PET-MAD-S 1.6+D3(BJ) (machine-learned potential) gives a two-dimensional structure of WMoS4 [Cm, monoclinic] (thickness 1 layer) a cleaving energy of 0.51 J/m^2. SevenNet-l3i5+D3(BJ) (machine-learned potential) predicts that a two-dimensional structure of anhydrous lithium hydroxide [P4/nmm, tetragonal] (thickness 1 layer) has a cleaving energy of 0.47 J/m^2. r2SCAN+rVV10 predicts that a sheet of WMoTe4 [Pmn21] (1 layer) has a cleaving energy of 0.34 J/m^2. SevenNet-l3i5+D3(BJ) (machine-learned potential) gives a sheet of WMoS2Se2 [Cm] (2 layers) a cleaving energy of 0.57 J/m^2. r2SCAN+rVV10 gives a two-dimensional structure of boron nitride [P-6m2, hexagonal] (2 layers thick) a cleaving energy of 0.39 J/m^2. DFT-LDA gives a two-dimensional structure of carbon [Fmmm, orthorhombic] (thickness 1 layer) a cleaving energy of 0.16 J/m^2. PBE+D3(BJ) predicts that a two-dimensional structure of BiSbSe3 [R3m, rhombohedral] (3 layers thick) has a cleaving energy of 0.43 J/m^2. PET-OMAD-S+D3(BJ) (machine-learned potential) predicts that a two-dimensional structure of diantimony trisulfide [R-3m, rhombohedral] (2 layers thick) has a cleaving energy of 0.59 J/m^2.